{"formula": "In2SiTe", "sg": "I-42d, tetragonal", "xc": "r²SCAN+rVV10", "square root of the c-axis mean-square displacement (MSD) of In at 298 K [angstrom]": 0.125, "√⟨u_⊥c²⟩ of In at 298 K [angstrom]": 0.127, "square root of the c-axis mean-square displacement (MSD) of Si at 298 K [angstrom]": 0.112, "√⟨u_⊥c²⟩ of Si at 298 K [angstrom]": 0.118, "square root of the c-axis mean-square displacement (MSD) of Te at 298 K [angstrom]": 0.115, "√⟨u_⊥c²⟩ of Te at 298 K [angstrom]": 0.113}
{"formula": "RbGaH2", "sg": "Pnma, orthorhombic", "xc": "r²SCAN", "Rb rms displacement from equilibrium along a, ⟨u_a²⟩^(1/2), at 298 K [angstrom]": 0.157, "square root of the b-axis mean-square displacement of Rb at 298 K [angstrom]": 0.153, "square root of the c-axis mean-square displacement (MSD) of Rb at 298 K [angstrom]": 0.166, "Ga rms displacement from equilibrium along a, ⟨u_a²⟩^(1/2), at 298 K [angstrom]": 0.138, "square root of the b-axis mean-square displacement of Ga at 298 K [angstrom]": 0.108, "square root of the c-axis mean-square displacement (MSD) of Ga at 298 K [angstrom]": 0.136}